First-principles data

DFT (LDA) run on Al2NP [Pmc21], (110) surface plane, d_slab = 15.1 Å finished: electron affinity = 4.09 eV
MACE-MPA-0 (machine-learned potential) run on MnN3SrZr [P21/m] finished: bulk modulus = 87 GPa
OFR2 run on Mg2CuAl [P4mm], (110) surface, 6.4 Å film finished: work function = 3.92 eV
DFT-r2SCAN run on CoHfSi [Pnma], Hf_{Co}^{0} center, 24-atom simulation cell finished: mean outward shift of the defect site's first shell of neighbours = 0.171 Å, largest shift of a host atom = 0.218 Å
DFT-HSE06 run on Co3FePd3 [Imm2] finished: density of states within about 0.2 eV of the Fermi level = 0.311 states/eV per atom, spin polarisation near the Fermi level = -30.64 %, largest spin moment on one atom = 3.468 μB
DFT-r2SCAN run on Cd2SeTe [Cm], Cd_{i}^{0} center, 32-atom simulation cell finished: largest shift of a host atom = 0.318 Å
DFT-r2SCAN run on Al5Ba5P [P-6m2] finished: lattice constant a = 5.947 Å, lattice constant c = 11.01 Å
r2SCAN+D3(BJ) run on HfZr2SnS8 [P3m1] finished: lattice constant a = 3.657 Å, lattice constant c = 23.51 Å